Computed values

- ordered ScCuGe0.5Si0.5Sb (space group No. 115): PBEsol elastic stiffness coefficient c33 116.2 GPa, elastic stiffness coefficient c44 54.22 GPa, ν_VRH 0.279, isotropic aggregate V_P 4.861 km s⁻¹, aggregate shear-wave velocity V_S 2.692 km s⁻¹, Debye temperature from elastic constants 342.5 K
- Ni2CoAl3 (space group No. 123), at the lattice parameters of Pt2CoAl3: r2SCAN elastic stiffness coefficient c33 98.69 GPa, elastic stiffness coefficient c44 82.09 GPa, ν_VRH 0.235, isotropic aggregate V_P 5.693 km s⁻¹, aggregate shear-wave velocity V_S 3.350 km s⁻¹, Debye temperature from elastic constants 466.3 K
- RbTaBr6 (space group No. 166): PBEsol elastic stiffness coefficient c33 28.54 GPa, elastic stiffness coefficient c44 6.55 GPa, ν_VRH 0.348
- SiS2 (space group No. 137), at the lattice parameters of GeS2: r2SCAN+D3(BJ) elastic stiffness coefficient c33 19.56 GPa, ν_VRH 0.176
- CrPt5 (space group No. 123): PBEsol elastic stiffness coefficient c33 402.0 GPa, elastic stiffness coefficient c44 90.80 GPa, max. atomic spin moment m_s 0.410 Bohr magnetons, ν_VRH 0.344, isotropic aggregate V_P 4.611 km s⁻¹, aggregate shear-wave velocity V_S 2.246 km s⁻¹
- SrScAg2Ga2 (space group No. 164): PBEsol elastic stiffness coefficient c33 89.43 GPa, elastic stiffness coefficient c44 23.39 GPa, ν_VRH 0.262, isotropic aggregate V_P 4.207 km s⁻¹, aggregate shear-wave velocity V_S 2.389 km s⁻¹, Debye temperature from elastic constants 284.4 K
- NiTl2F6 (space group No. 164): PBEsol elastic stiffness coefficient c33 39.05 GPa, elastic stiffness coefficient c44 6.54 GPa
- CaTl2As2 (space group P63/mmc): r2SCAN elastic stiffness coefficient c33 79.92 GPa, elastic stiffness coefficient c44 20.43 GPa, ν_VRH 0.258, isotropic aggregate V_P 3.306 km s⁻¹, aggregate shear-wave velocity V_S 1.887 km s⁻¹, Debye temperature from elastic constants 204.3 K
- KNaPo (space group P4/nmm): PBEsol elastic stiffness coefficient c33 26.63 GPa, elastic stiffness coefficient c44 8.48 GPa, median of the energy distribution of optical transitions 4.021 eV, ν_VRH 0.268, isotropic aggregate V_P 2.625 km s⁻¹, aggregate shear-wave velocity V_S 1.478 km s⁻¹
- LaIr2SnSi (space group No. 107): PBEsol elastic stiffness coefficient c33 184.1 GPa, elastic stiffness coefficient c44 89.17 GPa, ν_VRH 0.254, isotropic aggregate V_P 4.632 km s⁻¹, aggregate shear-wave velocity V_S 2.661 km s⁻¹, Debye temperature from elastic constants 327.8 K
- ordered Cs0.25Rb0.75GdTe2 (space group No. 166): HSE06 elastic stiffness coefficient c33 48.43 GPa, elastic stiffness coefficient c44 17.68 GPa, max. atomic spin moment m_s 7.070 Bohr magnetons, ν_VRH 0.250, isotropic aggregate V_P 3.037 km s⁻¹, aggregate shear-wave velocity V_S 1.754 km s⁻¹
- alpha-cristobalite GeO2 (space group No. 92): PBEsol elastic stiffness coefficient c33 40.66 GPa, elastic stiffness coefficient c44 43.16 GPa, isotropic aggregate V_P 3.567 km s⁻¹, aggregate shear-wave velocity V_S 2.454 km s⁻¹, Debye temperature from elastic constants 323.4 K [observed: GeO2 (amorphous): longitudinal speed of sound 3.61 km/s (290 K), Debye temperature 309 K (low-temperature limit); GeO2 (rutile, P42/mnm): transverse speed of sound 4.9 km/s (298 K)]
- Xe (space group P63/mmc), at 1.5 GPa: rVV10 elastic stiffness coefficient c33 27.66 GPa, elastic stiffness coefficient c44 5.43 GPa, ν_VRH 0.311
- NbTaInC (space group No. 164): HSE06 elastic stiffness coefficient c33 308.1 GPa, elastic stiffness coefficient c44 124.8 GPa, ν_VRH 0.238, isotropic aggregate V_P 5.612 km s⁻¹, aggregate shear-wave velocity V_S 3.289 km s⁻¹, Debye temperature from elastic constants 435.0 K
- Rh5Co (space group No. 123): PBEsol elastic stiffness coefficient c33 422.5 GPa, elastic stiffness coefficient c44 203.3 GPa, max. atomic spin moment m_s 1.597 Bohr magnetons, ν_VRH 0.254, isotropic aggregate V_P 6.374 km s⁻¹, aggregate shear-wave velocity V_S 3.662 km s⁻¹
- Y3Sb2Te (space group No. 164): HSE06 elastic stiffness coefficient c33 97.17 GPa, elastic stiffness coefficient c44 54.30 GPa, ν_VRH 0.243, isotropic aggregate V_P 4.402 km s⁻¹, aggregate shear-wave velocity V_S 2.564 km s⁻¹, Debye temperature from elastic constants 274.2 K
- TiZnIn (space group No. 194): HSE06 elastic stiffness coefficient c33 200.8 GPa, elastic stiffness coefficient c44 67.26 GPa, ν_VRH 0.255, isotropic aggregate V_P 5.084 km s⁻¹, aggregate shear-wave velocity V_S 2.917 km s⁻¹, Debye temperature from elastic constants 371.0 K
- ordered Cs0.5Rb0.5BrCl2 (space group No. 166): r2SCAN elastic stiffness coefficient c33 39.81 GPa, elastic stiffness coefficient c44 5.19 GPa, ν_VRH 0.291, isotropic aggregate V_P 2.576 km s⁻¹, aggregate shear-wave velocity V_S 1.399 km s⁻¹, Debye temperature from elastic constants 146.1 K
- LaAsO4 (space group I41/amd): HSE06 elastic stiffness coefficient c33 280.3 GPa, elastic stiffness coefficient c44 43.21 GPa, ν_VRH 0.347, isotropic aggregate V_P 5.668 km s⁻¹, aggregate shear-wave velocity V_S 2.742 km s⁻¹, Debye temperature from elastic constants 372.6 K
- Sc4As2PSe (space group No. 123): PBEsol elastic stiffness coefficient c33 223.3 GPa, elastic stiffness coefficient c44 47.14 GPa, ν_VRH 0.234, isotropic aggregate V_P 6.175 km s⁻¹, aggregate shear-wave velocity V_S 3.637 km s⁻¹, Debye temperature from elastic constants 447.6 K
- ordered AlP0.5Sb0.5 (space group No. 156): r2SCAN elastic stiffness coefficient c33 149.3 GPa, elastic stiffness coefficient c44 31.06 GPa, ν_VRH 0.261, Vickers hardness (empirical model) 5.857 GPa, isotropic aggregate V_P 5.882 km s⁻¹, aggregate shear-wave velocity V_S 3.344 km s⁻¹
- SrAuP (space group No. 119): HSE06 elastic stiffness coefficient c33 149.0 GPa, elastic stiffness coefficient c44 27.28 GPa, ν_VRH 0.292, isotropic aggregate V_P 3.912 km s⁻¹, aggregate shear-wave velocity V_S 2.119 km s⁻¹, Debye temperature from elastic constants 246.2 K
- CaIrFeP2 (space group I-4m2): PBEsol elastic stiffness coefficient c33 170.2 GPa, elastic stiffness coefficient c44 92.70 GPa, ν_VRH 0.219, isotropic aggregate V_P 5.780 km s⁻¹, aggregate shear-wave velocity V_S 3.466 km s⁻¹, Debye temperature from elastic constants 465.3 K
- Zn3STe2 (space group No. 156): PBEsol elastic stiffness coefficient c33 112.1 GPa, elastic stiffness coefficient c44 20.62 GPa, ν_VRH 0.306, isotropic aggregate V_P 4.072 km s⁻¹, aggregate shear-wave velocity V_S 2.151 km s⁻¹, Debye temperature from elastic constants 244.9 K